We ran HSE06 on r2SCAN+rVV10 geometries on a free-standing (011) film of 8 cation layers cut from polar orthorhombic (Pca21) Hf0.5Zr0.5O2 (polar axis c, Hf and Zr in alternate planes, with 1 × (O added as a peroxide) on each face per 37 Å² cell, faces named by its polarization as cut) (remark: not checked against measurements; the film left that phase as it relaxed, and what it became depends on the search; the bare film is only metastable) and found that its energy change from the bare film (per O added as a peroxide, taking up O2, negative if favorable) is -0.686 eV.
We ran r2SCAN on r2SCAN+rVV10 geometries on a freestanding (011)-oriented ZrO2 thin film 8 cation layers thick, cut from the ferroelectric orthorhombic Pca2_1 phase (polar axis ∥ c, surface O-to-F exchange (2 F per O) at a coverage of 2 exchanged O per 38 Å² on each face) (remark: not checked against measurements; includes the effect of the field from its faces' net charge; the bare film is only metastable; it may have no barrier to the lower form; only metastable) and found that its energy change from the bare film (per O replaced by 2 F, taking up HF and giving off H2O, negative if favorable) is -2.434 eV.
When a freestanding (100)-oriented HfO2 thin film 6 cation layers thick, cut from the ferroelectric orthorhombic Pca2_1 phase (polar axis ∥ c, surface O-to-F exchange (2 F per O) at a coverage of 1 exchanged O per 25 Å² on each face) is calculated with HSE06 on r2SCAN+rVV10 geometries (remark: not checked against measurements; the bare film is only metastable), the energy change from the bare film (per O replaced by 2 F, taking up HF and giving off H2O, negative if favorable) is -2.421 eV and the change in ionisation energy from the bare film (from the bulk band edge, mean of both faces) is 0.31 eV.